DFT results

| Formula | Space group | System | Theory | Remark | Net d spin on the atom (in its PAW sphere) [electrons] |
|---|---|---|---|---|---|
| anatase TiO2 | I41/amd | Bi on Ti's site, charge 0, spin 1/2, about D2d symmetry, nucleus: Ti with 6 O at 1.93 to 1.97 Å, 3.17 Å from the atom with the most spin, mean of 4 alike | HSE06 | this charge is never the stable one | 0.012 |